Calculated properties

PBE predicts that BaOSeZn in Pm, no. 6 has a CBM effective mass of 0.37 m_e.

MACE-MPA-0 (machine-learned potential) gives LuO6ScY2 in R3, no. 146 a vt (polycrystal) of 3.430 km/s and an elastic-constant Debye temperature TD of 476.0 K.

PBE predicts that the (001) surface of NaCl-type SY (13.8-Å-thick slab) has a specific surface energy of 0.52 J m⁻².

HSE06@PBE predicts that Ga3InS2Se2 in P3m1, no. 156 has a calculated largest eigenvalue gap in the neighborhood of the Fermi level of 1.577 eV and a calculated highest occupied to lowest unoccupied eigenvalue gap of 1.577 eV.

SevenNet-l3i5 (machine-learned potential) gives CGe3Si4 in P3m1, no. 156 (remark: doubtful: the cell and its end members may not have kept one structure) a ΔE_mix vs. P63mc SiC and P63mc SiGe of 294.8 meV/atom.

HSE06 predicts that a (11-20) thin film of As (around 10 angstroms thick, outermost arsenic swapped out for phosphorus) has a calculated bandgap of 0.00 eV.

PBEsol predicts that the (001) surface of baddeleyite (O2Zr) (5.2-Å-thick slab) has an electron affinity (EA) of 3.19 eV. Experimentally, O2Zr (phase not stated) has an electron affinity of 2.4 eV.

PBE+D3(BJ) gives a neutral S vacancy in WMoS2Se2 in P-6m2 (under -1.5% of biaxial strain in the (0001) plane (on the ordered crystal's own axes), 24-atom cell, from the pure elements) an E_form of 3.50 eV.